Calculated properties

NbLi2Br6 (space group R-3) by r2SCAN+rVV10 => ΔHf -1.34 eV per atom
PuCaCs2Cl6 (space group Fm-3m) by r2SCAN+U => ΔHf -2.44 eV per atom